| formula | case | functional | remark | result |
|---|---|---|---|---|
| hydrogen interstitial near the heterointerface of an amorphous HfO2 film on amorphous InGaZnO4 | on the a-InGaZnO4 side, 1.0 Å from interface 1, bonds: 1 O at charge +1, 1 In and 1 Zn at charge -1 | HISS | one site in one model; one charge is only metastable; the glass itself may hold the carrier; the same calculation in HSE06 missed its lab check | thermodynamic charge-state transition energy (+1/-1) measured from the valence band top of amorphous InGaZnO4 4.00 eV |
| (Al_Ga + F) near the a-SiO2/a-InGaZnO4 interface (model 2) | depth in a-InGaZnO4 = 6.4 Å, relative to interface 1 | hybrid DFT (HSE06) | one site in one model; a metastable level; the glass itself may hold the carrier; the passivant doesn't stay bonded at the defect; includes a wider rearrangement of the stack; its depth differs with its charge; this method missed its lab check | thermodynamic charge-state transition energy (+1/0) measured from the valence band top of amorphous InGaZnO4 1.87 eV |
| a-Al2O3/a-InGaZnO4 interface with a nearby oxygen vacancy | 3-coordinated site (all Al) in amorphous Al2O3, 4.2 Å away from interface 2 | HISS | one site in one model; one charge is only metastable; not converged with the cell's size; the same calculation in HSE06 missed its lab check | thermodynamic charge-state transition energy (+1/0) measured from the valence band top of amorphous InGaZnO4 4.66 eV |